First-principles data

| Formula | Symmetry | System | Theory | Remark | Result |
|---|---|---|---|---|---|
| clean RuAl(110) surface | - | C atom (bonded to 3 H and Ga) of intact adsorbed GaMe3, at a coverage of 1.00/nm² | PBEsol ΔSCF on r2SCAN+rVV10 geometries | not checked against measurements; at best metastable, as a reacted form is lower | chemical shift ΔE_b of the C 1s core level, vacuum-referenced by adding the adsorbate-free surface's work function, relative to C bound to 3 H and Ga in an isolated Ga(CH3)3 molecule -1.57 eV |
| Ta | Im-3m | step along [1-11] on the (110) surface, unreconstructed, one layer high, from the vicinal (4 3 -1) surface with terraces 9.4 Å wide | LDA on rescaled PBEsol geometries | such dipoles came out smaller than the few measured ones | step dipole per period along the edge (positive values lower the work function) 0.317 D |
| otherwise clean Si(001)-2×1, with one Ge atom just under the site | - | reaction Cl* + H* → HCl(g) (recombinative desorption) at the two atoms of one dimer (Si-Cl and Si-H), 2.36 nm² cell | rev-vdW-DF2//r2SCAN+rVV10 | not checked against measurements | energy change of reaction, final state = separated products 2.65 eV; ΔE_r to the adsorbed product state, prior to desorption 2.58 eV; E_des (product) 0.07 eV |
| Si(111) with one H on each top Si atom | - | etch step (*Si)SiF3 + HF(g) → *SiH + SiF4(g) (HF breaking the last Si-Si back bond), A = 1.15 nm² per surface cell | ωB97M-V//r2SCAN+rVV10 with a CCSD(T) cluster correction | r2SCAN+rVV10 missed its lab check on barriers | ΔE‡ relative to the adsorbed state 1.80 eV; energy of the transition state relative to the isolated reactants 1.60 eV; transition-state energy relative to the adsorbed products 3.01 eV |
| the aqueous cleavage of the Si-O bond of Si(CH3)3-OSiH3 (a cluster model of a low-k organosilicate) by water (helped by NH4⁺) | - | 3 further explicit waters, etchant at 1 mol/L, direct path with no adduct | ωB97M-V/SMD//B3LYP-D4 | this method missed its lab check | electronic energy of the reactant complex relative to the isolated reactants -31.5 kJ mol⁻¹; electronic energy of the transition state relative to the separated reactants (Si-O forms, Si-O breaks and H transfer) 66.5 kJ/mol; ΔE_elec of the product complex vs. separated reactants -20.9 kJ mol⁻¹ |
| amorphous InGaZnO4 | - | Zn atom (bonded to 4 O; 3.95 Å from the defect) at an O vacancy holding one H (charge +1; as H on metal; the missing O was bonded to 1 In, 1 Ga and 1 Zn; nearest metals Zn at 2.0 Å, Ga at 2.0 Å, In at 2.5 Å, Ga at 2.7 Å and Ga at 3.1 Å) | LAK on r2SCAN geometries | such values missed their lab check; a learned potential made the glass | ⁶⁷Zn quadrupole coupling constant (C_Q) 29.1 MHz |
| reaction in which aqueous F⁻ cleaves the Ge-H bond of GeH3-H | - | microsolvated by 3 additional H2O, c(etchant) = 1 mol/L, direct path without an adduct | r2SCAN-D4/SMD//B3LYP-D4 | this method missed its lab check | relative Gibbs energy of the pre-reactive complex (25 °C, separated reactants as zero) 29.3 kJ mol⁻¹; Gibbs free energy of activation for Ge–F bond formation, Ge–H bond cleavage and H transfer at 25 °C relative to the separated reactants 151.9 kJ mol⁻¹; Gibbs free energy change from the separated reactants to the product complex at 25 °C 39.4 kJ mol⁻¹ |
| Ru | P63/mmc, No. 194 | solute element Al at the (0001)-oriented free surface, Al dopant in a topmost-layer Ru site midway across the terrace, line density 1 per 8.1 Å of step, close-packed B step (triangular riser), non-reconstructed (01-19) vicinal face, A-B step alternation, 10.5 Å mean terrace width | DFT (PBEsol) | - | vertical distance above the unrelaxed terrace plane 0.08 angstrom; minimum Al-Ru distance 2.70 angstrom |
| amorphous Si3N4 with 4.3×10¹⁴ cm⁻² NH2 and 4.3×10¹⁴ cm⁻² NH | - | MoCl5 adsorbed on a full inhibitor layer of butanoic acid (bound by nPrCOOH + NH2* → C4H7O2* + NH3; 4.3 per nm²), slab cell with a surface area of 1.16 nm² | r2SCAN+rVV10 | its electronic state is in doubt; one patch of a glass that a learned potential made; the slab has a lower form | nearest-neighbour distance from the molecule's Cl to inhibitor H 2.80 angstrom; z-position of the precursor Mo relative to the top heavy atom of the undisturbed layer 0.8 angstrom; net QTAIM (Bader) charge of the adsorbed species -0.21 e |
| cristobalite-like GeSe2 | I-42d, No. 122 | Mg interstitial | hybrid DFT (HSE06) | - | shortest Mg–Se separation, defect charge +2 2.60 angstrom; shortest Mg–Se separation, defect charge 0 2.54 angstrom |
| LiPd | P-6m2 | (10-11) top surface, current in that plane and perpendicular to [-12-10], single crystal with fully diffuse surfaces | r2SCAN + a Boltzmann size-effect model | not checked against measurements; its bulk resistivity comes from a calculation that missed its lab check | line resistivity at 295 K (5 nm CD, aspect ratio 1) 64.0 micro-ohm cm; line resistivity at 295 K (10 nm CD, aspect ratio 1) 36.0 micro-ohm cm; line resistivity at 295 K (20 nm CD, aspect ratio 1) 21.7 micro-ohm cm |
| gas-phase reaction Bi(OtBu)3 → Bi(OH)(OtBu)2 + Me2C=CH2 | - | - | transition-state theory on ωB97M-V//PBE0-D3(BJ) | not checked against measurements | decadic logarithm of k∞ in s⁻¹ at a temperature of 200 °C -12.2; decadic logarithm of k∞ in s⁻¹ at a temperature of 300 °C -7.6; decadic logarithm of k∞ in s⁻¹ at a temperature of 400 °C -4.4 |
| the aqueous cleavage of the Si-B bond of SiH2(OH)-BH3⁻ (a cluster model of boron-doped silicon) by water | - | 3 further explicit waters, in pure water, direct path with no adduct | ωB97M-V/SMD//B3LYP-D4 | this method missed its lab check; the change with temperature is unreliable | Δ‡G at 80 °C (greatest increase from the reactants or any preceding local minimum) 155.2 kJ mol⁻¹; log10 of the per-bond transition state theory rate in s⁻¹ at 80 °C in pure H2O -10.1; Δ‡G at 160 °C (greatest increase from the reactants or any preceding local minimum) 168.1 kJ mol⁻¹; log10 of the per-bond transition state theory rate in s⁻¹ at 160 °C in pure H2O -7.3 |
| clean (110) facet of W | - | reaction Ta(NtBu)(NMe2)3 → Ta(NtBu)(NMe2)2* + NMe2* (Ta(NtBu)(NMe2)3 = (tert-butylimido)tris(dimethylamido)tantalum), at a gas pressure of 10 Pa, in a 1.13 nm² simulation cell | transition-state theory on rev-vdW-DF2//r2SCAN+rVV10 | this method missed its lab check on sticking probabilities; the product can fall back, so it assumes a further step that takes 1 s | log10(net TOF / s⁻¹) at 150 °C, without competing reactions 4.0; log10(net TOF / s⁻¹) at 250 °C, without competing reactions 3.8; log10(net TOF / s⁻¹) at 350 °C, without competing reactions 3.5; log10(net TOF / s⁻¹) at 450 °C, without competing reactions 3.2 |
| a-InGaZnO (In:Ga:Zn = 3:1:2) | - | O atom (bonded to 3 In; 3.99 Å from the defect) at interstitial H (charge -1; as H on metal; nearest metals In at 1.8 Å, In at 2.0 Å, In at 2.8 Å, In at 3.0 Å and In at 3.4 Å) | HSE06 on r2SCAN geometries | such values missed their lab check; a learned potential made the glass; usually not the lowest form at this charge; includes a lasting rearrangement of the glass | ¹⁷O quadrupolar coupling constant C_Q 4.77 MHz |
| interstitial O at the Σ11 (113)[1-10] symmetric tilt grain boundary in fluorite NiSi2 | - | most stable interstitial site, one solute atom per 0.72 nm² | DFT (r2SCAN) | not checked against measurements | ΔE_seg (bulk interstitial reference in NiSi2, negative = segregation favored) -1.76 eV |